Computed values

formula, space group, theory, remark, enthalpy of mixing ΔH_mix from the P21/m end members SrAsH and SrSbH [meV atom⁻¹]
As1 H2 Sb1 Sr2, Pm, WC, doubtful: it includes the strain energy of another functional's geometry, 18.70